Computed values

HSE predicts that Ag1 Ge1 In1 S4 [I-4, #82] has an electronic permittivity of 5.65, a refractive index of 2.38, a birefringence of 0.011, a reflectance below the gap of 0.166 and an electronic polarisability of 23.9 Å³ per formula unit.

r²SCAN predicts that Cu2 Hg1 S2 Si1 Te2 [C2, #5] has a largest longitudinal e of 0.38 C/m², a largest longitudinal d of 3.9 pC/N, a largest shear d of 9.9 pC/N, a size of hydrostatic d of 3.5 pC/N, a largest longitudinal g of 28.9 mV m/N and a largest thickness coupling k2 of 1.0 %.